Computed values

Task: estimate the vdW-DF2 result for PtSn₂TaSe₈ (No. 6).
Answer: electronic density of states near the Fermi level (within about 0.4 eV) 0.250 states/eV per atom

Task: estimate the v2-sregTM result for the (10-11) surface of Co2Sb3 (R-3c) (7.9 Å film).
Answer: vacuum work function 4.7 eV

Task: estimate the LDA result for a neutral Se-on-Ge antisite in Ni3GeSe4 (I-42m) (32-atom cell).
Answer: electronic density of states near the Fermi level (within about 0.4 eV) 0.770 states/eV per atom

Q: What does PBEsol give for the Sn₃Ni₃Au (010) surface (No. 8) (thickness t = 8.0 Å)?
A: The vacuum work function is 4.6 eV.